{"formula": "ordered Ge0.4375Si0.5625", "sg": "P1", "xc": "r2SCAN meta-GGA", "effective electron mass at 27° to the [110] direction [mₑ]": 0.30, "effective electron mass at 10° to the [1−11] direction [mₑ]": 0.33, "effective electron mass at 5° to the [011] direction [mₑ]": 0.42}
{"formula": "NaTlRaO3", "sg": "C2/c", "xc": "r2SCAN meta-GGA", "electron effective mass along b [mₑ]": 0.30, "electron mass parallel to the c-axis [mₑ]": 0.34, "effective mass of electrons normal to the (100) plane [mₑ]": 0.37}